DFT results

With HSE06 + transition-state theory with a kT/h prefactor, we obtain for a regular Si-N bond near the interface of nitrided SiO2 on 4H-SiC(11-20) (0.8 Å into the 4H-SiC from interface 1, total charge 0, reaction: among the atoms of Si-N + H2O, a step that breaks Si-O and O-H and forms Si-O, Si-O and N-H) (remark: one path at one site in one model; a more direct path may be much lower; not checked against measurements) an order of magnitude, log10(k/s⁻¹), of the forward rate with zero-point vibrational energy correction at 125 °C of -8.9, an order of magnitude, log10(k/s⁻¹), of the forward rate with zero-point vibrational energy correction at 400 °C of 0.2, a log10 k_r (s⁻¹, ZPE-corrected, T = 125 °C) of -2.3 and a log10 k_r (s⁻¹, ZPE-corrected, T = 400 °C) of 4.1.